Computed values

Ti3Ir2CuGa2Al (space group Amm2) | SevenNet-0 (machine-learned potential) | VRH shear modulus G: 27.62 GPa | Young's modulus E in the Hill approximation: 77.37 GPa | Poisson's ratio (Voigt–Reuss–Hill average): 0.401 | polycrystalline longitudinal sound velocity: 4.221 km/s | vt (polycrystal): 1.718 km/s | ΘD (elastic): 235.1 K
Zr3S4Te2 (space group P3m1, #156), -3% biaxial strain in the (0001) plane | optB88-vdW | N(E) within ~0.2 eV of EF: 0.279 states/eV per atom